{"compound": "a-InGaZnO₄ cooled at a rate of 270 × 10¹² K/s", "system": "In atom (bonded to 6 O; 3.87 Å from the defect) at interstitial H (charge -1; as H on metal; nearest metals Ga at 1.8 Å, Zn at 1.8 Å, Zn at 2.0 Å, Ga at 2.7 Å and In at 3.5 Å)", "method": "DFT-r2SCAN", "remark": "such values missed their lab check, which had only other elements; a learned potential made the glass; usually not the lowest form at this charge", "¹¹⁵In nuclear quadrupole coupling constant (C_Q) [MHz]": 186, "η (EFG)": 0.43}